With r2SCAN ΔSCF on HSE06 geometries, we obtain for an added F atom (bonded to 2 Al at 1.75 to 1.96 Å with an angle of 100°; 1.8 Å into the amorphous Al2O3 from the interface) at an O vacancy with added 2 F (charge 0; 0.9 Å into the amorphous Al2O3 from the interface) in a stack of non-crystalline Al2O3 layer over a non-crystalline InGaZn4O7 underlayer (remark: atoms' shifts narrowly missed their lab check; one small model of the interface) a F 1s photoelectron binding energy Eb (from the a-InGaZn4O7 valence-band top, scale anchored to one experimental line) of 684.22 eV.
With HSE06 ΔSCF on r2SCAN+rVV10 geometries, we obtain for an F atom (in F5W; bonded to W; accepting an H bond from O; one of 4 alike) of the adsorbed product of the step O-H* + WF6 → O-WF5* + HF on hydroxylated α-Al2O3(0001), with 15.3 bridging OH per nm² (coverage 0.73 per nm²) (remark: its lab check passed, but had no case like this; the product may have lower forms) a F 1s BE (vs. E_vac of the adsorbate-free surface, one-point calibration to experiment) of 689.94 eV.
With r2SCAN ΔSCF on r2SCAN+rVV10 geometries, we obtain for a surface F atom (bonded to 2 Hf, and to Hf of the adsorbate; 0.1 Å above the adsorbate-free surface's top heavy atom) beside intact adsorbed HfCl4 on fluorinated monoclinic HfO2(001), with 7.6 bridging F per nm² (coverage 0.95 per nm²) (remark: its lab check passed, but had no case like this; one of several forms of this termination; the surface is metastable, as it has a lower form) a F 1s BE (vs. E_vac of the adsorbate-free surface, one-point calibration to experiment) of 691.23 eV.
With RPBE ΔSCF on r2SCAN+rVV10 geometries, we obtain for an F atom (in F3S; bonded to S; F-S 1.55 Å; one of 2 alike) of reacted SF6 (split into F3S (on O) and 3 × F (on Mo)) on Mo(110) with half a monolayer of O adsorbed at three-fold hollows in a (2×1) pattern (coverage 0.89 per nm²) (remark: its lab check passed, but had no case like this; other products may be lower) a F 1s binding energy (referenced to the Fermi level, calibrated to one measured line) of 687.16 eV.
Calculations on an F atom (in C5HF6O2; bonded to C; one of 6 alike) of reacted hexafluoroacetylacetone (enol) (split into C5HF6O2 (on Si) and H (on O)) on dehydrated amorphous SiO2 surface exposing strained silicon atoms and bearing 1.4 free OH groups per square nanometer (coverage 0.69 per nm²) with PBEsol ΔSCF on r2SCAN+rVV10 geometries (remark: its lab check passed, but had no case like this; one small patch, and a learned potential made the glass; the surface is metastable, as it has a lower form; other products may be lower) yield a F 1s BE (vs. E_vac of the adsorbate-free surface, one-point calibration to experiment) of 693.72 eV.
Calculations on an F atom (bonded to H, and to Ti of the surface) of intact adsorbed HF on bare C54-phase TiSi2(001) (coverage 0.64 per nm²) with r2SCAN ΔSCF on r2SCAN+rVV10 geometries (remark: its lab check passed, but had no case like this; the thin slab distorts; the surface is metastable, as it has a lower form) yield a F 1s binding energy (referenced to the Fermi level, calibrated to one measured line) of 686.78 eV.
Calculations on an F atom (bonded to C; one of 3 alike) of intact adsorbed CF3COOH on pristine Ir(111) (coverage 0.98 per nm²) with PBEsol ΔSCF on r2SCAN+rVV10 geometries (remark: its lab check passed, but had no case like this) yield a F 1s binding energy (referenced to the Fermi level, calibrated to one measured line) of 686.86 eV.
Calculations on an F atom (in F5W; bonded to W, and to Si of the surface; one of 2 alike) of reacted WF6 (split into F5W (on Co and Si) and F (on Si)) on bare CoSi2(111) slab whose topmost trilayer is Si–Co–Si (coverage 0.91 per nm²) with r2SCAN ΔSCF on r2SCAN+rVV10 geometries (remark: its lab check passed, but had no case like this; other products may be lower) yield a F 1s binding energy (referenced to the Fermi level, calibrated to one measured line) of 685.43 eV.